We ran DD-RSH-CAM on a Zn interstitial (Zn_i) in cubic Y2O3 (remark: a lower state may be missing; a charge may not be stable; the host's gap may be too wide; this method missed its lab check) and found that its trap level Et − Ev (0/-) is 5.97 eV and its trap depth Ec − Et (0/-) is 1.11 eV.